Calculated properties

1. monoclinic chlorine monofluoride (ClF) (space group P21/c), under 3 GPa pressure: DFT-LDA (remark: without LO-TO splitting) maximum zone-center phonon frequency (no LO-TO splitting) 649 cm⁻¹